Ni(NO3)2·2H2O in P21/c; r2SCAN+U+rVV10; number of 3d electrons per nickel atom in filled states 8.2; occupied Ni 3d band centre relative to the VBM -2.44 eV; number of 2p electrons per nitrogen atom in filled states 1.8; occupied N 2p band centre relative to the VBM -8.12 eV; number of 1s electrons per hydrogen atom in filled states 0.4; occupied H 1s band centre relative to the VBM -7.22 eV
ScZrCoGe2 in C2/m; r2SCAN; number of 4s electrons per germanium atom in filled states 1.4; occupied Ge 4s band center relative to the Fermi level -9.19 eV; number of 4p electrons per germanium atom in filled states 3.1; occupied Ge 4p band center relative to the Fermi level -3.25 eV
cerium rhodium silicide Ce₃Rh₂Si₂ in Pbcm; r2SCAN; number of 3p electrons per silicon atom in filled states 2.8; occupied Si 3p band center relative to the Fermi level -2.56 eV
Zr2VRu5B2 in P4/mbm; r2SCAN; number of 2p electrons per boron atom in filled states 2.4; occupied B 2p band center relative to the Fermi level -4.07 eV
Bi₂(SO₄)₃ in C2/c; r2SCAN; number of 2p electrons per oxygen atom in filled states 4.9; occupied O 2p band centre relative to the VBM -2.84 eV
YMgAg2 in Fm-3m; r2SCAN; number of 4d electrons per yttrium atom in filled states 2.5; occupied Y 4d band center relative to the Fermi level -1.91 eV; number of 4d electrons per silver atom in filled states 9.8; occupied Ag 4d band center relative to the Fermi level -5.16 eV
KNa2In3I6 in C2/m; r2SCAN+rVV10; number of 3p electrons per potassium atom in filled states 6.0; occupied K 3p band centre relative to the VBM -13.64 eV; number of 5s electrons per indium atom in filled states 2.0; occupied In 5s band centre relative to the VBM -2.91 eV; number of 5p electrons per indium atom in filled states 1.0; number of 5p electrons per iodine atom in filled states 5.5
SrSi(AsO₄)₂ in C2/m; r2SCAN; number of 3p electrons per silicon atom in filled states 0.9; occupied Si 3p band centre relative to the VBM -6.30 eV; number of 4s electrons per arsenic atom in filled states 0.5; occupied As 4s band centre relative to the VBM -9.05 eV; number of 4p electrons per arsenic atom in filled states 1.2; occupied As 4p band centre relative to the VBM -5.08 eV
ZnTiV(PO4)3 in Cc; r2SCAN+U; number of 3d electrons per zinc atom in filled states 10; occupied Zn 3d band centre relative to the VBM -6.37 eV; number of 3d electrons per titanium atom in filled states 1.9; occupied Ti 3d band centre relative to the VBM -5.91 eV; number of 3d electrons per vanadium atom in filled states 3.1; occupied V 3d band centre relative to the VBM -2.52 eV
gadolinium vanadium oxide Gd₂V₂O₇ in P-1; r2SCAN+U; number of 5d electrons per gadolinium atom in filled states 1.1; occupied Gd 5d band centre relative to the VBM -4.96 eV; number of 4f electrons per gadolinium atom in filled states 7.1; occupied Gd 4f band centre relative to the VBM -4.64 eV; number of 3d electrons per vanadium atom in filled states 3.0; occupied V 3d band centre relative to the VBM -4.17 eV
Ti6SiN4 in Cmcm; r2SCAN; number of 3d electrons per titanium atom in filled states 2.7; occupied Ti 3d band center relative to the Fermi level -3.08 eV; number of 3p electrons per silicon atom in filled states 3.1; occupied Si 3p band center relative to the Fermi level -3.47 eV; number of 2p electrons per nitrogen atom in filled states 4.2; occupied N 2p band center relative to the Fermi level -5.48 eV
Y5TeSe5 in C2/m; r2SCAN+rVV10; number of 4d electrons per yttrium atom in filled states 2.1; number of 5s electrons per tellurium atom in filled states 1.6; occupied Te 5s band center relative to the Fermi level -13.19 eV; number of 5p electrons per tellurium atom in filled states 4.4; occupied Te 5p band center relative to the Fermi level -4.87 eV; number of 4p electrons per selenium atom in filled states 4.7
Y₆AuTe₃Se₂ in C2/m; r2SCAN+rVV10; number of 5p electrons per tellurium atom in filled states 4.6; occupied Te 5p band center relative to the Fermi level -4.25 eV; number of 4p electrons per selenium atom in filled states 4.6; occupied Se 4p band center relative to the Fermi level -4.96 eV
barite-type CaSO₄; r2SCAN; number of 3p electrons per sulfur atom in filled states 1.2; occupied S 3p band centre relative to the VBM -6.04 eV; number of 2p electrons per oxygen atom in filled states 5.0; occupied O 2p band centre relative to the VBM -2.75 eV
thallium neodymium promethium selenide Tl₃Nd₂PmSe₆ in C2/m; r2SCAN+rVV10; number of 6s electrons per thallium atom in filled states 1.9; occupied Tl 6s band centre relative to the VBM -4.83 eV; number of 6p electrons per thallium atom in filled states 0.9; number of 5d electrons per neodymium atom in filled states 1.8; number of 5d electrons per promethium atom in filled states 1.8; number of 4p electrons per selenium atom in filled states 4.6
Ba₂IrSbN in P4/mmm; r2SCAN+rVV10; number of 5p electrons per barium atom in filled states 6.0; occupied Ba 5p band center relative to the Fermi level -13.50 eV; number of 5d electrons per iridium atom in filled states 7.6; occupied Ir 5d band center relative to the Fermi level -2.41 eV; number of 5s electrons per antimony atom in filled states 1.8; occupied Sb 5s band center relative to the Fermi level -8.42 eV